α-cristobalite SiO2(101) with 4.9 single silanols per nm², reaction Zn-O-H* + TiCl4 → Zn-O-TiCl3* + HCl (next cycle's ligand exchange; following O-H* + ZnMe2 → O-ZnMe* + CH4 and then O-ZnMe* + H2O → O-Zn(OH)* + CH4; the grafted Zn is bonded to one O and one OH of the surface), 1.63 nm² cell / transition-state theory on RPBE//r2SCAN+rVV10 (remark: r2SCAN+rVV10 missed its lab check on barriers; other bonds change too) / log10 of the gas-surface reaction rate per available site (s⁻¹) at a reactant partial pressure of 1 Torr and 300 °C -4.2 / log10 of the gas-surface reaction rate per available site (s⁻¹) at a reactant partial pressure of 1 Torr and 400 °C -3.4
interstitial O near the interface of Si2N2O on Si(001), 1.8 Å into the Si from interface 2, bonded to 2 Si at charge 0, bonded to 2 Si at charge -2 / hybrid DFT (HSE06) (remark: one site in one model) / M_tot (spin) for charge state -2 0.00 μ_B / shortest bond length of the O atom, to Si, charge state -2 1.723 angstrom / IAO atomic charge of O for the defect in charge state -2 -0.96 e
clean Pd(111), O atom (bonded to Ru, and to Pd of the surface; one of 3 alike) of intact adsorbed RuO4, θ = 0.95 nm⁻² / PBEsol ΔSCF on r2SCAN+rVV10 geometries (remark: not checked against measurements) / BE(O 1s) + Φ(adsorbate-free surface) − BE(O 1s, O bonded to Ru in RuO4 gas) -4.14 eV
tungsten mononitride (WN) in Pm-3m, V_W–Cl complex, Cl at W vacancy, 3 W and 7 N neighbours, host N displaced off lattice sites, vacancy formation included, Cl from HCl releasing H2, elemental W reference / RPBE on rescaled r2SCAN geometries (remark: not checked against measurements) / energy of solution ΔE_sol (ZPE not included) 4.33 eV / heat of solution with the ZPE correction calculated in r2SCAN 4.35 eV
Ge(100)-(2×1) with the dangling bond of each dimer atom saturated by H, gain peak (mostly the umbrella of CH3 bonded to C) in the infrared difference spectrum (after less before, reacting groups only, field normal to the surface, 20 cm-1 line width) of the step Ge-H* + Hf(NEtMe)4 → Ge-Hf(NEtMe)3* + HNEtMe, cell covering 1.3 square nanometres / r2SCAN+rVV10 (remark: not checked against measurements; the product may have lower forms) / increase in infrared intensity per cell (equivalent single line of the same height) 15 km/mol
a Ga dangling bond (backed by two As and one O) near the interface of Al2O3 on cation-terminated In0.5Ga0.5As(001), 0.5 Å into the In0.5Ga0.5As from interface 1, the upper cation-terminated (001) face of In0.5Ga0.5As against Al2O3, total charge 0, reaction: among the atoms of Ga• + HCl, a step that breaks As-In, In-O, O-Al and Cl-H and forms In-O, In-Cl, Ga-H and Al-O / HISS (remark: one path at one site in one model; not checked against measurements) / final-state energy on the reaction path, measured from the unreacted neutral dangling bond and isolated HCl -0.58 eV
gaseous SiMeBr3, name: tribromo(methyl)silane / G0W0@ωB97X-D3(BJ)//ωB97X-D3(BJ) (remark: not checked against measurements) / EB of occupied level 8 (numbered from the HOMO, degenerate levels grouped) 23.3 eV / EB of occupied level 9 (numbered from the HOMO, degenerate levels grouped) 24.2 eV / EB of occupied level 10 (numbered from the HOMO, degenerate levels grouped) 25.3 eV
zinc-blende BP in F-43m, Li on B's site / DFT (r2SCAN) / lithium Bader net charge at a total defect charge of +1 0.83 e / lithium Bader net charge at a total defect charge of -1 0.79 e / lithium Bader net charge at a total defect charge of -2 0.78 e
amorphous gallium zinc oxide with an atomic Ga:Zn ratio of 5:1, H atom (no metal; nearest O at 2.08 and 2.44 Å) with the most spin in its sphere at interstitial H (charge 0; as unbonded H; nearest metals Zn at 2.4 Å, Ga at 2.6 Å, Ga at 2.7 Å, Ga at 2.7 Å and Ga at 2.8 Å) / HSE06 on r2SCAN geometries (remark: a learned potential made the glass; this form is never the stable one in HSE06) / s contribution to the local spin moment in the PAW sphere 0.334 electrons
baddeleyite (zirconia), Ge–Mg defect pair (Ge_Zr–Mg_Zr), charge -1, spin 1/2, about C1 symmetry, nucleus: O with 1 Ge at 1.85 Å and 1 Zr at 2.16 Å, with the most spin / r2SCAN on HSE06 geometries (remark: this charge is never the stable one) / ¹⁷O CQ 8.69 MHz / local spin population from Voronoi analysis 0.562 electrons
4H-silicon carbide, Mg–H defect pair (Mg_Si–H_i), k-type Si site, M = 2 μB (q = +1), M = 1 μB (q = 0), metastable structure at q = +1 / HSE06 + one-dimensional multiphonon theory (remark: near or past the s-wave limit, so it only shows fast capture; such values missed their lab check badly, and real capture can be far faster) / direct nonradiative multiphonon hole capture cross section at T = 300 K, initial charge state 0 3.7e-14 cm² / direct nonradiative multiphonon hole capture cross section at T = 150 K, initial charge state 0 5.6e-14 cm² / direct nonradiative multiphonon hole capture cross section at T = 450 K, initial charge state 0 2.8e-14 cm² / direct multiphonon rate coefficient for hole capture at T = 300 K into the defect with initial charge q = 0 3.4e-07 cm³/s / Ea of the hole-capture cross-section σp(T) around 300 K (initial charge state q = 0) -0.02 eV
inward diffusion of B on N-terminated ε-TaN (10-11), 1.2 B/nm², most stable site at depth ≤ 2.15 Å → most stable site at 2.15–4.3 Å depth / RPBE on rescaled rev-vdW-DF2 geometries (remark: not checked against measurements; metastable, as a structure with a displaced host atom lies over 1 eV lower; the saddle leads to a state with a displaced host atom; not the effective barrier, as the route passes a lower minimum that would trap the atom) / transition-state energy relative to the initial state, excluding zero-point energy 2.78 eV
β-Si3N4(0001) with 6.0 F per nm² and 6.0 NH per nm², one impact of a neutral 25 eV Ar atom, normal incidence, aimed 0.1 Å from the highest Si atom, on a line passing 0.93 Å from an F 1.1 Å above the top and 0.10 Å from an Si 0.1 Å below the top, slab at 0 K, depths below the host's highest atom, negative above it / r2SCAN molecular dynamics (remark: one trajectory, not a mean) / change in potential energy ΔU at t = 42.8 fs 15.46 eV / change in potential energy ΔU at t = 66.8 fs 15.59 eV / change in potential energy ΔU at t = 84.8 fs 13.77 eV / change in potential energy ΔU at t = 101.3 fs 12.01 eV / change in potential energy ΔU at t = 117.8 fs 10.26 eV / change in potential energy ΔU at t = 134.3 fs 8.25 eV
the reaction Pt(C2H4)F5* → PtF5* + C2H4* on Pt(111) / rev-vdW-DF2 (remark: this method puts whole depositions too far uphill) / reaction energy E_rxn, non-interacting separate adsorbates -0.43 eV
TS2 of the aqueous Si(OSiH3)(OH)2-OSiH3 + H2O reaction (Si–O cleavage, cluster model of SiO2), 1 further explicit water, in pure water, associative path; at this point: Si-O breaks / B3LYP-D4/C-PCM / Si–O distance to the leaving group 2.216 angstrom / imaginary frequency (absolute value) 105 cm-1
copper (Cu) in Fm-3m, atomic iodine adsorbed on the (111) surface, stepped (557) surface, no reconstruction, close-packed A steps separated by 12.4 Å terraces, I adsorbed every 7.6 Å along the step in a threefold fcc site formed by 1 edge and 2 terrace Cu atoms / DFT-PBEsol (remark: converged only to about 0.04 eV) / work function change relative to the clean surface -0.13 eV